MgLaNi2Al2 in P-3m1, in the MgLaNi2Ga2 lattice
functional: hybrid DFT (HSE06)
DOS near EF (about ±0.2 eV): 0.440 states/eV per atom

BaLa2O2 in I4/mmm, biaxially strained by +3% in the (110) plane
functional: DFT-PBEsol
DOS near EF (about ±0.2 eV): 1.052 states/eV per atom
strain energy Es: 9.730 meV atom⁻¹
mean in-plane stress σ∥ (positive = tensile): 1.642 GPa

Ag4Sb in C2/m
functional: r2SCAN+SOC
DOS near EF (about ±0.2 eV): 0.282 states/eV per atom

TiW2Al2 in P4/mbm
functional: optB88-vdW
DOS near EF (about ±0.2 eV): 0.378 states/eV per atom

EuCa6 in R-3
functional: SOGGA
DOS near EF (about ±0.2 eV): 1.433 states/eV per atom
spin polarization P close to the Fermi level: 12.87 %
maximum spin magnetic moment on a single atom: 6.691 μ_B

CdI2-type titanium(IV) telluride, uniaxial [11-20] strain of +1%, laterally clamped
functional: vdW-DF2
DOS near EF (about ±0.2 eV): 0.574 states/eV per atom
mean carrier speed at the Fermi energy: 2.378 10⁵ m/s
strain energy Es: 0.557 meV atom⁻¹
uniaxial tensile stress (negative in compression): 0.579 GPa

Hf2V3Co in R-3m, at 10 GPa
functional: DFT (LDA)
DOS near EF (about ±0.2 eV): 0.846 states/eV per atom

Ta4Pt5 in I4/mmm
functional: optB86b-vdW
DOS near EF (about ±0.2 eV): 0.953 states/eV per atom

B20 MnSi in P213
functional: vdW-DF-C09
DOS near EF (about ±0.2 eV): 0.713 states/eV per atom
spin polarization P close to the Fermi level: -40.77 %
maximum spin magnetic moment on a single atom: 1.017 μ_B
experimental value: ordered moment 0.4 μB (cubic B20, for Mn, helimagnetic ordered state)

Nb3P4 in Immm
functional: hybrid DFT (HSE06)
DOS near EF (about ±0.2 eV): 0.301 states/eV per atom

Hf6GaSi in P-6m2
functional: DFT (r2SCAN)
DOS near EF (about ±0.2 eV): 0.452 states/eV per atom

La2NiLiSi4 in Amm2
functional: DFT (r2SCAN)
DOS near EF (about ±0.2 eV): 0.277 states/eV per atom